DFT results

Crystal & Symmetry & Theory & Cell volume per atom [Å^3/atom] \\
\hline
rhombohedral In$_7$NAs$_6$ & R3m & PET-OMat-S (machine-learned potential) & 27.6 \\